Simulation summary

NiB [Cmcm], substitutional Ge on the Ni site, substituted fraction x = 1/12 | DFT (PBEsol) | substitutional energy: 4.0 eV
Au3In3BiSb2 [P3m1], (11-20)-oriented surface, slab thickness = 9.3 Å | HSE06 hybrid DFT (remark: doubtful: it includes the strain energy of another functional's geometry) | surface energy γ: 0.4 J/m2
Cd3SeTe2 [Cm], neutral Se vacancy (site 2 of 2), 36 atoms/cell | r2SCAN meta-GGA | average outward displacement of the defect's nearest neighbors: -0.248 Å | largest displacement of a host atom: 0.810 Å
La8Zn [I4/mmm], (110)-oriented surface, slab thickness = 15.1 Å | HSEsol | computed band gap: 0.0 eV
ScZn2Ga2 [I4/mmm] | DFT (PBEsol) | D(E) averaged from about 0.4 eV below to about 0.4 eV above E_F: 0.263 states/eV per atom
YScInAl [F-43m], neutral Al-on-Y antisite, relative to the pure elements, supercell of 32 atoms | rev-vdW-DF2 (remark: doubtful: it includes the strain energy of another functional's geometry) | defect formation energy: 1.1 eV
TiWN [I41md] | OFR2 (remark: doubtful: it includes the strain energy of another functional's geometry) | formation energy: -0.9 eV atom⁻¹
Ge11Si [R3], neutral Ge vacancy (site 3 of 7), 48-site supercell, μ_Si at the Si-rich limit | LAK (remark: doubtful: it includes the strain energy of another functional's geometry) | defect formation energy: 2.9 eV
Cr16Si2Al9 [Fmm2], dopants far apart | GAM | D(E) averaged from about 0.4 eV below to about 0.4 eV above E_F: 0.843 states/eV per atom
η-AuSn4 [Ccce], (100)-oriented surface, slab thickness = 13.1 Å | r2SCAN meta-GGA | surface energy γ: 0.5 J/m2
Hf2Nb16C15 [P1], pair in the close arrangement | r2SCAN meta-GGA | minimum Hf–Hf separation: 3.133 Å
SrNiCuSi [R3m], (11-20) surface, 6.1 Å film | SevenNet-0 (machine-learned potential) | surface energy γ: 0.9 J/m2
Ti3Sb [Pm-3m], (111)-oriented surface, slab thickness = 4.7 Å | DFT (PBEsol) | D(E) averaged from about 0.2 eV below to about 0.2 eV above E_F: 1.568 states/eV per atom
ScPt2In, (110)-oriented film, thickness ≈ 9 Å, Al substituted for the outermost In | DFT (PBEsol) | mean nearest-neighbour (NN) spacing: 2.656 Å | out-of-plane distance between the outermost atoms: 6.776 Å | first-neighbor distance from a substitutional site to the film's host atoms: 2.612 Å
Ga4AsSb3 [Cm], Al substituting for Ga (site 2 of 6), 3.12% Al | r2SCAN meta-GGA | computed largest E_g near the Fermi energy: 0.400 eV | computed energy gap between occupied and unoccupied states: 0.400 eV; vs observed: undoped GaAs0.25Sb0.75 (alloy, F-43m): band gap 0.68 eV (polycrystal, 300 K, optical)
NpSb [Fm-3m] | DFT (PBEsol) | magnetization M: 2.0 Bohr magnetons per atom